compound & method & remark & jump rate per path in the next-easiest direction after the easiest at 25 °C [s⁻¹] & jump rate per path in the next-easiest direction after the easiest at 100 °C [s⁻¹] & jump rate per path in the next-easiest direction after the easiest at 250 °C [s⁻¹] & jump rate per path in the next-easiest direction after the easiest at 400 °C [s⁻¹] \\
\hline
single Pt adatom on Pt(110)-(1×2), with missing rows & transition-state theory on PBEsol with r²SCAN+rVV10's prefactor & the same calculation in r2SCAN+rVV10 missed its lab check on barriers & 1.6e-15 & 4.6e-10 & 0.00080 & 2.3 \\